First-principles data

- the aqueous cleavage of the Si-O bond of SiF3-OSiH3 (a cluster model of SiO2) by OH⁻, 1 further explicit water, etchant at 1 mol/L, associative path: DLPNO-CCSD(T)/CBS//B3LYP-D4 plus ωB97M-V/SMD solvation (remark: this method missed its lab check; with so few waters the separated reactants lie too high, so the etchant seems too reactive) Gibbs energy change ΔG for forming the prereaction complex from the separated reactants at 25 °C 29.4 kJ mol⁻¹, relative Gibbs energy of the intermediate adduct (25 °C, separated reactants taken as zero) -105.8 kJ mol⁻¹, ΔG(TS2, Si–O cleavage + H transfer) vs. separated reactants at 25 °C -21.5 kJ mol⁻¹, G$_{rel}$ of the product complex (25 °C, reference: infinitely separated reactants) -93.4 kJ mol⁻¹
- Si-O scission by OH⁻(aq) in Si(OH)$_{3}$-OSi(CH$_{3}$)$_{3}$ (silylated oxide/low-k cluster model), associative pathway, 3 additional explicit waters, etchant concentration 1 mol/L: PBE0-D3(BJ)/SMD//B3LYP-D4 (remark: this method missed its lab check) Gibbs energy change ΔG for forming the prereaction complex from the separated reactants at 25 °C -11.2 kJ mol⁻¹, ΔG$_{TS1}$ relative to the sum of the isolated reactants (Si–O bond making, T = 25 °C) 47.8 kJ mol⁻¹, relative Gibbs energy of the intermediate adduct (25 °C, separated reactants taken as zero) 33.2 kJ mol⁻¹, Gibbs energy of the Si–O cleavage transition state (TS2) at 25 °C measured from the reactants at infinite separation 46.5 kJ mol⁻¹, G$_{rel}$ of the product complex (25 °C, reference: infinitely separated reactants) 1.0 kJ mol⁻¹
- the aqueous cleavage of the Si-Si bond of Si(SiH3)(OH)2-SiH3 (a cluster model of silicon) by OH⁻, 2 further explicit waters, etchant at 1 mol/L, associative path: r²SCAN-D4/SMD//B3LYP-D4 (remark: this method missed its lab check) Gibbs energy change ΔG for forming the prereaction complex from the separated reactants at 25 °C -30.8 kJ mol⁻¹, ΔG$_{TS1}$ relative to the sum of the isolated reactants (Si–O bond making, T = 25 °C) 18.6 kJ mol⁻¹, Gibbs free energy at 25 °C of adduct intermediate Int1 referenced to the infinitely separated reactants 3.5 kJ mol⁻¹, Gibbs free energy of TS2 (Si–Si bond cleavage) relative to the separated reactants at 25 °C 7.0 kJ mol⁻¹, Gibbs free energy change at 25 °C from the separated reactants to the second intermediate, with the bond broken and a new group bonded to the central atom -28.8 kJ mol⁻¹, free energy of the H-transfer transition state TS3 relative to the isolated reactants at 25 °C -36.8 kJ mol⁻¹
- the aqueous oxidation of the Si-Si bond of SiF3-Si(GeH3)3 (a cluster model of SiGe) by peracetic acid, 3 further explicit waters, etchant at 1 mol/L, multistep oxidation: ωB97M-V/SMD//B3LYP-D4 (remark: this method missed its lab check) Gibbs energy change ΔG for forming the prereaction complex from the separated reactants at 25 °C 26.6 kJ mol⁻¹, G(TS1) − G(separated reactants) for Si–O bond formation with H transfer at 25 °C 38.4 kJ mol⁻¹, relative Gibbs energy of the intermediate adduct (25 °C, separated reactants taken as zero) 30.2 kJ mol⁻¹, ΔG‡ of TS2 for Si–O formation with Si–Si cleavage, O–O cleavage and H transfer at 25 °C, measured from the separated reactants 48.1 kJ mol⁻¹, G$_{rel}$ of the product complex (25 °C, reference: infinitely separated reactants) -491.3 kJ mol⁻¹
- the aqueous oxidation of the Ge-Ge bond of GeH2(GeH3)-GeH3 (a cluster model of germanium) by Br2, 3 further explicit waters, etchant at 1 mol/L, one-step oxidation: r²SCAN-D4/SMD//B3LYP-D4 (remark: this method missed its lab check) Gibbs energy change ΔG for forming the prereaction complex from the separated reactants at 25 °C 22.3 kJ mol⁻¹, free-energy barrier relative to infinitely separated reactants, 2 Ge-Br bonds form, Ge-Ge breaks, Br-Br breaks, 25 °C 61.6 kJ mol⁻¹, G$_{rel}$ of the product complex (25 °C, reference: infinitely separated reactants) -185.4 kJ mol⁻¹
- aqueous cleavage of the Si-P bond of SiH2(OH)-PH2 (a cluster model of phosphorus-doped silicon) by HF with H3O⁺, microsolvated by 3 additional H2O, c(preassociated etchant) = 1 mol/L, associative path: r²SCAN-D4/SMD//B3LYP-D4 (remark: this method missed its lab check) Gibbs energy change ΔG for forming the prereaction complex from the separated reactants at 25 °C 25.5 kJ mol⁻¹, Gibbs activation energy ΔG‡ of TS1 measured from the separate reactants (2 H transfers with formation of the Si-F bond, 25 °C) 50.5 kJ mol⁻¹, Gibbs free energy at 25 °C of adduct intermediate Int1 referenced to the infinitely separated reactants 21.0 kJ mol⁻¹, Gibbs free energy of the second transition state (H transfer) relative to the separated reactants at 25 °C 42.1 kJ mol⁻¹, second-intermediate free energy referenced to the free reactants (adduct, 25 °C) 15.3 kJ mol⁻¹, relative free energy ΔG of the adduct INT3 at 25 °C with the separated reactants as reference -1.1 kJ mol⁻¹
- Sc(OH)$_{2}$(H$_{2}$O)–NHSc(OH)$_{2}$(H$_{2}$O) + H$_{3}$O⁺(aq) (Sc–N acid hydrolysis, ScN cluster model), 3 extra explicit H2O, [etchant] = 1 M, hydrolysis pathway: r²SCAN-D4/SMD//B3LYP-D4 (remark: this method missed its lab check; includes the metal's uptake of water; the metal may hold too few waters; forms with a further bridge, which can be much lower, were left out) Gibbs energy change ΔG for forming the prereaction complex from the separated reactants at 25 °C -116.4 kJ mol⁻¹, Gibbs energy of the transition state relative to the separated reactants (Sc-N breaks and 2 H transfers, 25 °C) -68.3 kJ/mol, G$_{rel}$ of the product complex (25 °C, reference: infinitely separated reactants) -171.8 kJ mol⁻¹
- hydrolytic cleavage of the Ge–O bond in a Ge(OH)$_{3}$-OSiH$_{3}$ cluster representing the oxide of SiGe in water, without additional explicit water molecules, etchant 1 mol L⁻¹, direct path (no adduct): ωB97M-V/SMD//B3LYP-D4 (remark: this method missed its lab check) Gibbs energy change ΔG for forming the prereaction complex from the separated reactants at 25 °C 11.9 kJ mol⁻¹, ΔG(TS) relative to separated reactants (Ge–O formation, Ge–O scission, H transfer, 25 °C) 106.5 kJ mol⁻¹, G$_{rel}$ of the product complex (25 °C, reference: infinitely separated reactants) 24.5 kJ mol⁻¹
- low-k organosilicate cluster model Si(CH$_{3}$)$_{2}$O(SiH$_{2}$O) (ring), Si-O bond of Si(CH$_{3}$)$_{2}$-O, aqueous cleavage by HF$_{2}$⁻, associative pathway, 3 additional explicit waters, etchant concentration 1 mol/L: ωB97M-V/SMD//B3LYP-D4 (remark: this method missed its lab check) Gibbs energy change ΔG for forming the prereaction complex from the separated reactants at 25 °C 30.8 kJ mol⁻¹, G(TS1) − G(separated reactants) for Si–F bond formation with H transfer at 25 °C 32.5 kJ mol⁻¹, relative Gibbs energy of the intermediate adduct (25 °C, separated reactants taken as zero) 7.2 kJ mol⁻¹, G$_{rel}$ of the product complex (25 °C, reference: infinitely separated reactants) -79.9 kJ mol⁻¹
- NH$_{3}$-assisted oxidation by H$_{2}$O$_{2}$ in water of the Si-Ge bond in a SiH(OH)$_{2}$-GeH$_{3}$ cluster representing SiGe, 3 additional explicit water molecules, 1 M preassociated etchant, stepwise oxidation: ωB97M-V/C-PCM//B3LYP-D4 (remark: this method missed its lab check) Gibbs energy change ΔG for forming the prereaction complex from the separated reactants at 25 °C 24.1 kJ mol⁻¹, G(TS1) − G(separated reactants) for Si–O bond formation with H transfer at 25 °C 41.7 kJ mol⁻¹, relative Gibbs energy of the intermediate adduct (25 °C, separated reactants taken as zero) 32.7 kJ mol⁻¹, ΔG of the second saddle point relative to separated reactants, Ge-O bond formation, Si-Ge and O-O bond rupture, 2 H transfers, 25 °C 51.5 kJ mol⁻¹, G$_{rel}$ of the product complex (25 °C, reference: infinitely separated reactants) -437.3 kJ mol⁻¹
- the aqueous cleavage of the Si-N bond of Si(NH2)2(OH)-NHSiH3 (a cluster model of silicon nitride) by OH⁻, 6 further explicit waters, etchant at 1 mol/L, associative path: LC-ωPBE-D3(BJ)/SMD//B3LYP-D4 (remark: this method missed its lab check) Gibbs energy change ΔG for forming the prereaction complex from the separated reactants at 25 °C -4.8 kJ mol⁻¹, G(TS1) − G(separated reactants) for Si–O bond formation with H transfer at 25 °C 52.6 kJ mol⁻¹, Gibbs free energy at 25 °C of adduct intermediate Int1 referenced to the infinitely separated reactants 11.9 kJ mol⁻¹, Gibbs free energy of the second transition state (H transfer) relative to the separated reactants at 25 °C 32.1 kJ mol⁻¹, second-intermediate free energy referenced to the free reactants (adduct, 25 °C) -0.4 kJ mol⁻¹, relative free energy ΔG of the adduct INT3 at 25 °C with the separated reactants as reference -10.5 kJ mol⁻¹
- aqueous oxidation of the Si-Si bond of Si(OH)3-SiH2PH2 (a cluster model of phosphorus-doped silicon) by peracetic acid, 3 additional explicit water molecules, 1 M etchant, stepwise oxidation: LC-ωPBE-D3(BJ)/SMD//B3LYP-D4 (remark: this method missed its lab check) Gibbs energy change ΔG for forming the prereaction complex from the separated reactants at 25 °C 16.2 kJ mol⁻¹, G(TS1) − G(separated reactants) for Si–O bond formation with H transfer at 25 °C 76.6 kJ mol⁻¹, Gibbs free energy at 25 °C of adduct intermediate Int1 referenced to the infinitely separated reactants 68.1 kJ mol⁻¹, second-intermediate free energy referenced to the free reactants (adduct, 25 °C) 49.3 kJ mol⁻¹, free-energy level of the third transition state relative to the separated reactants, Si-O bond making with Si-Si and O-O scission and H transfer, 25 °C 89.3 kJ mol⁻¹, G$_{rel}$ of the product complex (25 °C, reference: infinitely separated reactants) -527.9 kJ mol⁻¹